DFT results

Compound & Space group & Case & Theory & Remark & Result \\
\hline
Co2Al3 & R-3m & (10-11) surface, 4.7 Å film & HSE06 & doubtful & electron spin polarization in an energy window around E$_{F}$ 38.14 % \\
TaCrAlC & - & (10-10) film, about 8 Å thick (on the ordered crystal's own axes), with Si for the outermost Al & PBEsol & - & electron spin polarization in an energy window around E$_{F}$ -9.59 % \\
(10$\bar{1}$0)-oriented Fe$_{5}$Sn surface & P$\bar{3}$m1 & 3.5 Å thick & HSE06 & doubtful & electron spin polarization in an energy window around E$_{F}$ 18.25 % \\
(110)-oriented MgMnAu$_{2}$ surface & Fm$\bar{3}$m & 9.0 Å thick & r2SCAN+rVV10 & - & electron spin polarization in an energy window around E$_{F}$ -18.36 %; maximum site-projected spin moment 4.466 μB \\
LaCeNi$_{2}$Bi$_{2}$ & P$\bar{4}$m2 & - & PBEsol & - & electron spin polarization in an energy window around E$_{F}$ 56.95 %; mixing energy relative to LaNiBi and CeNiBi in the F$\bar{4}$3m structure 6.696 meV atom⁻¹ \\
Fe$_{7}$Co & P$\bar{6}$m2 & manganese incorporated on the iron sublattice (site 2 of 4), 3.57% Mn substitution & r2SCAN+rVV10 & - & electron spin polarization in an energy window around E$_{F}$ -74.81 %; total spin magnetic moment of the cell 86.97 μB; maximum site-projected spin moment 3.564 μB \\
(110)-oriented MnPd$_{3}$Ga$_{2}$ surface & P4/mmm & 6.6 Å thick & HSE06 & - & electron spin polarization in an energy window around E$_{F}$ -10.32 %; maximum site-projected spin moment 4.554 μB \\
MnAuZn$_{6}$ & P4/mmm & - & PBEsol & doubtful & electron spin polarization in an energy window around E$_{F}$ -22.28 % \\